First-principles data

a-InGaZnO₄ obtained at a quenching rate of 270 K ps⁻¹, In atom (neighbours O at 2.00, 2.05 and 2.15 Å; nearest metal Zn at 3.01 Å; 1.62 Å from the defect) with the most spin in its sphere at an O vacancy (charge +1; the missing O was bonded to 1 In and 3 Zn; nearest metals In at 1.6 Å, Zn at 1.9 Å, Zn at 2.3 Å, Zn at 2.4 Å and Ga at 3.6 Å); LAK on r2SCAN geometries (remark: a learned potential made the glass; this form is never the stable one in HSE06); local s spin magnetization inside the PAW sphere 0.072 electrons; atomic p spin population (PAW sphere) 0.081 electrons; d-projected spin population within the atomic PAW sphere 0.005 electrons